First-principles data

We ran r2SCAN+rVV10 on atomic N adsorbed on bare MgO(100) (coverage 0.71 per nm²) and found that its shortest adsorbate–surface N–Mg distance is 2.11 Å and its shortest adsorbate–surface N–O distance is 1.47 Å.